First-principles data

formula	space group	case	functional	remark	result
B19 IrW	-	(010)-plane biaxial strain: -0.75%	HSE06 hybrid DFT	-	density of states within about 0.2 eV of the Fermi energy 0.472 states/eV per atom; Fermi-surface average of v_F 6.575 10⁵ m/s; energy relative to the unstrained structure 4.151 meV/atom; mean biaxial stress (tension positive) -6.227 GPa
RuMn₂Ti₂	No. 166	-	r2SCAN+rVV10	doubtful	density of states within about 0.2 eV of the Fermi energy 0.868 states/eV per atom; spin polarization around the Fermi energy -33.79 %; largest local spin magnetic moment μ_spin 3.497 μ_B
AuTa	No. 67	-	SCAN+rVV10	-	density of states within about 0.2 eV of the Fermi energy 0.656 states/eV per atom; Fermi-surface average of v_F 5.086 10⁵ m/s
InAu	No. 221	-	DFT (PBEsol)	-	density of states within about 0.2 eV of the Fermi energy 0.426 states/eV per atom; Fermi-surface average of v_F 11.11 10⁵ m/s
AgPdHf₂	No. 123	lattice fixed to that of Lu₂PdAg	OFR2	-	density of states within about 0.2 eV of the Fermi energy 1.147 states/eV per atom
Zr3C2	R-3c	-	BLYP	-	density of states within about 0.2 eV of the Fermi energy 0.646 states/eV per atom
GaMoZrHf	No. 99	-	DFT (PBEsol)	-	density of states within about 0.2 eV of the Fermi energy 0.601 states/eV per atom; Fermi-surface average of v_F 4.074 10⁵ m/s; arithmetic mean of the Voigt and Reuss shear moduli 56.17 GPa; modulus of elasticity (Hill average) 148.8 GPa; elastic stiffness constant C11 225.5 GPa; elastic stiffness constant C12 116.0 GPa
Bi₂ZrCu₂	No. 164	-	r2SCAN meta-GGA	-	density of states within about 0.2 eV of the Fermi energy 0.361 states/eV per atom
PdAu2In	F-43m	-	r2SCAN meta-GGA	-	density of states within about 0.2 eV of the Fermi energy 0.310 states/eV per atom; Fermi-surface average of v_F 12.19 10⁵ m/s; relative total energy (P4/mmm phase taken as zero) 27.52 meV/atom
Al₅Mo₃	No. 42	-	AM05	-	density of states within about 0.2 eV of the Fermi energy 0.633 states/eV per atom
RhCaSi₃	No. 107	-	BEEF-vdW	-	density of states within about 0.2 eV of the Fermi energy 0.401 states/eV per atom
ZrTiN2	P-6m2	-	BLYP	-	density of states within about 0.2 eV of the Fermi energy 0.280 states/eV per atom; Fermi-surface average of v_F 4.162 10⁵ m/s
Ti3Si4	I4/mmm	on the lattice of W3Si4	r2SCAN+rVV10+SOC	-	density of states within about 0.2 eV of the Fermi energy 0.779 states/eV per atom
HgPt₄Cd₃	No. 139	lattice fixed to that of Cd₃Pt₄Zn	r2SCAN meta-GGA	-	density of states within about 0.2 eV of the Fermi energy 0.224 states/eV per atom
Pt₂LaGe₂	No. 139	lattice fixed to that of LaNi₂Ge₂	DFT (PBEsol)	-	density of states within about 0.2 eV of the Fermi energy 0.642 states/eV per atom; direction-averaged Drude plasma frequency 5.032 eV; in-plane Drude plasma frequency 4.472 eV; unscreened plasma frequency along c 5.997 eV; mean ρ_0 × λ over crystal directions 11.04 10⁻¹⁶ Ω m²; ρλ perpendicular to the c-axis 12.42 10⁻¹⁶ Ω m²
TbSH	No. 129	-	WC	-	density of states within about 0.2 eV of the Fermi energy 2.356 states/eV per atom; spin polarization around the Fermi energy -98.78 %; largest local spin magnetic moment μ_spin 5.894 μ_B